Simulation summary

| formula | space group | method | result |
|---|---|---|---|
| orthorhombic Cu5Zn7In | #44 | r²SCAN | Vzz at the In nucleus -1.26 ×10²¹ V/m²; In quadrupolar asymmetry parameter ηQ 0.36; magnitude of CQ(In) 23.4 MHz; highest nuclear quadrupole resonance frequency of indium 3.87 MHz |
| tetragonal Fr3MnBr5 | #140 | HSE | theoretical band gap Eg 4.62 eV |
| monoclinic Cs2NpO2Cl4 (dicesium neptunyl tetrachloride) | #12 | r2SCAN+rVV10 | electron band mass 8.50 m0 |
| monoclinic Mn5S6 | #12 | r²SCAN | Mn 3d partial density of states at the Fermi level per eV per Mn atom 0.23; S 3p partial density of states at the Fermi level per eV per S atom 0.31 |
| La6As3TeSe2 | C2/m | r2SCAN+rVV10 | La 5d partial density of states at the Fermi level per eV per La atom 0.61; La 4f partial density of states at the Fermi level per eV per La atom 0.10; As 4s partial density of states at the Fermi level per eV per As atom 0.002; As 4p partial density of states at the Fermi level per eV per As atom 0.064; Te 5s partial density of states at the Fermi level per eV per Te atom 0.002; Te 5p partial density of states at the Fermi level per eV per Te atom 0.069 |
| Sc2FeIn | P4/mmm | r²SCAN | magnetic moment per atom 0.00 μ_B/atom |
| monoclinic LaMnInSe3 | #11 | r²SCAN | TMF 536 K; Weiss constant θ -820 K; max. magnon speed 14 km/s; lowest magnon velocity 5.4 km/s |
| monoclinic Fe2InI8 | #8 | r2SCAN+U+rVV10 | me* along b 2.1 m0; electron effective mass along a direction 2° from [001] 9.2 m0; effective electron mass at 2° to the a* axis 19 m0 |